Task: estimate the r2SCAN ΔSCF result for the yttrium–sodium complex (Y_Sn–Na_Sn) in α-SnO (P4/nmm) (charge 0, atom: Y with 4 O at 2.16 to 2.24 Å, part of the defect) (remark: such values missed their lab check, which had only other elements).
Answer: initial-state term of ΔE_B(Y 3d) (reference: Y on the Sn site, defect charge +1) -0.43 eV

Task: estimate the RPBE//r2SCAN+rVV10 result for hydroxylated rutile SnO2(110), with 4.7 terminal OH and 4.7 bridging OH per nm², after replacing 0.8 OH per nm² by Br (1.29 nm² cell) (remark: sensitive to the slab's thickness).
Answer: shift of the vacuum level from the unmodified surface, relative to the potential deep in the slab 0.17 eV

Task: estimate the r2SCAN+rVV10 result for the band of the antisymmetric C-H stretch of CH3 bonded to Si (6 modes per cell) at the reacting site before the step O-SiMe3* + Si2Cl6 → O-Si(SiCl3)Cl2* + SiMe3Cl (earlier: SiMe3(NMe2) binds at O-H and loses NMe2 as HNMe2; SiCl3 = trichlorosilyl) on OH-terminated α-cristobalite SiO2(101) with 4.9 single Si-OH groups per nm² (1.6 nm² cell).
Answer: average interatomic distance in the bonds that stretch 1.095 Å and Cartesian IFC between the bonded atoms in the bond direction 30.0 eV/Å²

Q: What does DFT-r2SCAN give for chlorine interstitial (Cl_i) in a-In-Ga-Zn-O with In:Ga:Zn = 3:1:1 (at a site where it rests at charge -1 as a chloride ion, with Cl bonded to In at 2.52 Å, In at 2.56 Å, In at 2.71 Å, Fermi level at the conduction band minimum, against ½Cl2) (remark: a learned potential made the glass; not checked against measurements; one site in one model; includes a lasting rearrangement of the glass)?
A: The energy of formation for charge state -1 is -0.54 eV.

Task: estimate the transition-state theory on r2SCAN+rVV10 with PBEsol's prefactor result for a single Zr adatom on W(211) (remark: this method missed its lab check on barriers; the program warned about an electronic state; the slab's magnetism may be an artefact).
Answer: jump rate per path along the easiest diffusion direction at 25 °C 780 s⁻¹, jump rate per path along the easiest diffusion direction at 100 °C 64000 s⁻¹, jump rate per path along the easiest diffusion direction at 250 °C 9.8e+06 s⁻¹ and jump rate per path along the easiest diffusion direction at 400 °C 1.6e+08 s⁻¹

Task: estimate the DFT-r2SCAN result for an O atom (bonded to 4 In and 1 Zn; 3.34 Å from the defect) at an O vacancy holding two H (charge +2; as one H on metal and a hydroxyl; the missing O was bonded to 2 In and 1 Zn; nearest metals Zn at 1.8 Å, In at 2.2 Å, In at 2.5 Å, In at 3.4 Å and In at 3.4 Å) in amorphous indium-zinc oxide (5:1 In:Zn) (remark: not checked against measurements; a learned potential made the glass; without the cell's charged background, about 0.2 eV higher per unit of positive charge; with the core hole its sign may differ).
Answer: O 1s XPS binding energy shift (initial-state approximation) referenced to the mean of all O sites in the defect-free film 0.36 eV and initial-state O 1s core-level binding energy shift relative to the same atom in the defect-free structure 0.18 eV

Task: estimate the HISS result for the hydrogen–vacancy complex (H_i–Va_Si) in zinc-blende Si0.5Ge0.5 (an ordered alloy, net spin 1 μB at charge 0 and 2 μB at charge -1) (remark: the spin is unsure; such values missed their lab check).
Answer: reorganisation energy λ for q = 0, starting at the q = -1 equilibrium geometry 0.10 eV, Huang–Rhys factor in charge state 0, starting from the geometry of charge state -1 10, effective vibrational quantum ħΩ at charge 0 along the generalized coordinate Q between charge states 0 and -1 10 meV, reorganisation energy λ for q = -1, starting at the q = 0 equilibrium geometry 0.18 eV, Huang–Rhys factor in charge state -1, starting from the geometry of charge state 0 17 and effective vibrational quantum ħΩ at charge -1 along the generalized coordinate Q between charge states 0 and -1 11 meV

Task: estimate the G0W0@ωB97X-D3(BJ)//ωB97X-D3(BJ) result for gaseous GaMe2(NMe3) (name: dimethyl(trimethylamine)gallium) (remark: not checked against measurements).
Answer: electron binding energy of occupied level 19, numbered downward from the highest with degenerate levels taken together 24.1 eV, electron binding energy of occupied level 20, numbered downward from the highest with degenerate levels taken together 24.2 eV and electron binding energy of occupied level 21, numbered downward from the highest with degenerate levels taken together 29.6 eV

Q: What does DFT-r2SCAN give for magnesium-site rhodium (Rh_Mg) in B1 MgO (net spin 0 μB at charge +1 and 1 μB at charge 0) (remark: from an extrapolated curve; such barriers missed their lab check, and real ones can be far lower)?
A: The electron capture barrier E_b (classical, CCD, initial charge state q = +1) is 0.22 eV.

Task: estimate the rev-vdW-DF2 result for the band of the bend of OH bonded to Ga and In (the lower in wavenumber of 2 such; one mode per cell) at the reacting site before the step O-H* + O-MoO2Cl* → (O)2MoO2* + HCl (earlier: MoO2Cl2 binds at O-H and loses Cl as HCl) on OH-terminated amorphous InGaZnO4 (6.9 OH nm⁻²) (1.2 nm² cell) (remark: such values missed their lab check in r2SCAN+rVV10; one small patch, and a learned potential made the glass).
Answer: harmonic wavenumber 667 cm^-1

Task: estimate the HSE06 ΔSCF on r2SCAN+rVV10 geometries result for a surface O atom (bonded to 2 Hf, and to Sn of the adsorbate; 0.6 Å below the adsorbate-free surface's top heavy atom) beside the adsorbed product of the step O-H* + O-Sn(NMe2)3* → (O)2Sn(NMe2)2* + HNMe2 (earlier: Sn(NMe2)4 binds at O-H and loses NMe2 as HNMe2) on hydroxylated monoclinic HfO2(-111) surface (2.3 terminal OH/nm², 2.3 bridging OH/nm²) (coverage 0.76 per nm²) (remark: its lab check passed, but had no case like this; the product may have lower forms).
Answer: O 1s binding energy (referenced to the vacuum level of the adsorbate-free surface, calibrated to one measured line) 535.60 eV and O 1s CLS relative to the substrate component 0.40 eV

Q: What does harmonic transition-state theory on rev-vdW-DF2 give for CH2NH2* dissociation into CH2* and NH2* on Pt(111) (remark: this method missed its lab check on barriers)?
A: The log10 k_fwd (s⁻¹) at 200 °C is -4.8, the log10 k_fwd (s⁻¹) at 300 °C is -1.4, the log10 k_fwd (s⁻¹) at 400 °C is 1.0 and the log10 of the reverse rate constant in s⁻¹ at 300 °C, per site at unit coverages is 2.9.

Q: What does LAK on r2SCAN geometries give for an O atom (bonded to 2 Ga and 2 Zn; to 1 Ga and 2 Zn without the defect; 2.59 Å from the defect) at interstitial H (charge -1; as a hydroxyl; nearest metals Ga at 2.4 Å, Ga at 2.4 Å, Ga at 2.7 Å, Zn at 2.8 Å and Ga at 3.1 Å) in amorphous gallium-zinc oxide (2:1 Ga:Zn) (remark: such values missed their lab check; a learned potential made the glass; metals trap two of the electrons; includes a lasting rearrangement of the glass)?
A: The C_Q (e²qQ/h) of ¹⁷O is -2.88 MHz.

Task: estimate the r2SCAN on HSE06 geometries result for the tellurium–aluminum complex (Te_Si–Al_Si) in diamond cubic Si (Fd-3m) (charge 0, spin 1/2, about C3v symmetry, nucleus: Te with 3 Si at 2.62 Å and 1 Al at 2.69 Å, part of the defect, 2.62 Å from the atom with the most spin) (remark: the cell is far too small for this state).
Answer: Voronoi spin population of the atom 0.021 electrons

Q: What does HSE06 on r2SCAN geometries give for a Zn atom (bonded to 5 O at 1.95 to 2.49 Å) in amorphous gallium-zinc oxide (5:1 Ga:Zn) (defect-free, quenched sample 8) (remark: such values missed their lab check; a learned potential made the glass; the sign means little, as η is near 1)?
A: The ⁶⁷Zn quadrupolar coupling constant C_Q is 17.7 MHz.

Task: estimate the r2SCAN+rVV10 result for a C atom (in a molecule with no bond to the surface; bonded to 3 C and Pt) of intact adsorbed Pt(MeCp)Me3 on amorphous Al2O3 surface at a coverage of 7.2 OH per nm² (coverage 0.90 per nm²) (remark: one small patch, and a learned potential made the glass; the surface is metastable, as it has a lower form).
Answer: shortest C–C bond 1.42 Å, longest C–C bond length 1.49 Å, bonded C–Pt distance 2.36 Å and height h above the top non-H atom of the adsorbate-free slab 1.4 Å